Computed values

Ag12Au2In5 in C2/m, (0 1 0) surface plane, d_slab = 7.7 Å by DFT (PBEsol) → γ_surf 0.93 J/m²
AsBa2GaPd6 in R-3m, V_Pd×, 30 atoms/cell by DFT (PBEsol) → average DOS within approximately ±0.4 eV of the Fermi level 0.353 states/eV per atom
HfZr4N4 in I4/m, Ta substituting for Hf, 1 in 4 by PET-OMAD-S (machine-learned potential) → substitutional energy 0.88 eV
ZnGa2O4 (zinc gallate) in Imma, V_Zn×, 28 atoms/cell by DFT (PBEsol) → total spin moment per cell 2 μB, maximum site-projected spin moment 0.212 μB
Ba2Bi2O2Te3 in C2/m by DFT (PBEsol) → G_VRH 20.15 GPa, isotropic Young's modulus in the Voigt–Reuss–Hill (VRH) scheme 50.84 GPa, VRH Poisson's ratio 0.261, longitudinal acoustic velocity (polycrystalline average) 2.991 km s⁻¹, transverse sound velocity vt of the polycrystalline aggregate 1.701 km s⁻¹
NiSiO3 (nickel metasilicate) in C2/c, (0 0 1) surface plane, d_slab = 7.3 Å by r²SCAN+rVV10 (remark: doubtful: the cells may differ in a second way, such as a distortion that only some of them made, so their differences needn't come from the stated change) → ionisation energy 6.25 eV
La8Ru3Pt2 in P-1, neutral Ru vacancy (6-fold site), 26-atom cell, from the pure elements by rev-vdW-DF2 (remark: doubtful: it includes the strain energy of another functional's geometry) → formation energy 0.30 eV
AuRh2Sc5 in Fmmm, Au_i×, 32-atom cell, μi = μi(pure element) by r²SCAN+SOC (remark: doubtful: it includes the strain energy of another functional's geometry) → formation energy 0.46 eV
Ru6Si5Ti in Cmmm by PET-OMat-S (machine-learned potential) → enthalpy of formation -0.69 eV per atom
CrCsP2S7 in C2, Sb_S (site 4 of 4), substituted fraction x = 1/28 by r²SCAN+rVV10 → total spin moment per cell 11 μB, maximum site-projected spin moment 2.924 μB
SrAu2AgZn2 in P-3m1, (10-10) surface, 11.6 Å film by r²SCAN+SOC (remark: doubtful: it includes the strain energy of another functional's geometry) → γ_surf 1.08 J/m²
GeMn3 in P6_3/mmc, (10-11) surface plane, d_slab = 12.0 Å by r2SCAN meta-GGA (remark: doubtful) → γ_surf 1.43 J/m²
Au3GaSr2 in Pmm2, Zn_Ga, substituted fraction x = 1/4 by r2SCAN meta-GGA → substitutional energy 0.25 eV
chalcopyrite CuGaSe2 in I-42d, Nb substituting for Ga, 1 in 10 by DFT (PBEsol) (remark: doubtful) → theoretical max. energy gap near EF 0.202 eV [observed: undoped CuGaSe2 (chalcopyrite, I-42d): band gap 1.7 eV (direct)]
SrO, (10-11) film, about 15 Å thick, with S for the outermost O by HSE06 hybrid DFT → ionisation energy 7.10 eV
Fe17H3Th2 in R-3m, Hf_Th, substituted fraction x = 1/4 by DFT (PBEsol) → substitutional energy 0.11 eV
IrNb in P4/mmm, (1 0 1) surface plane, d_slab = 11.4 Å by HSE06 hybrid DFT (remark: doubtful: it includes the strain energy of another functional's geometry) → γ_surf 2.29 J/m²
AlCCrTa in P-6m2, (11-20) surface plane, d_slab = 7.4 Å by N12 (remark: doubtful) → WF 3.48 eV
Sn2GeSi in P21/m, (001) surface, 7.0 Å film, hydrogen-capped by r2SCAN meta-GGA → electron affinity χ 3.85 eV
Ag3Au5Sn8 in C2/m by r2SCAN meta-GGA → volume per atom 23.1 Å³/atom
La3Pt2Si4 in C2/m, V_La× (site 1 of 2), 27 atoms/cell by r2SCAN meta-GGA → mean radial displacement of the defect's first coordination shell (positive outward) 0.029 Å, max. displacement of host atoms 0.084 Å
chalcopyrite BCuS2, Ge_Cu, substituted fraction x = 1/8 by SOGGA11 → substitutional energy 3.35 eV
3R delafossite CuO2Y, Ag_Cu, substituted fraction x = 1/7 by M05 → theoretical max. energy gap near EF 5.083 eV, theoretical electronic gap between occupied and empty levels 5.083 eV [observed: undoped CuO2Y (phase not stated): optical gap 3.5 eV]
Cd2MgSSe2 in Cmc2_1 by DFT (PBEsol) → volume per atom 26.2 Å³/atom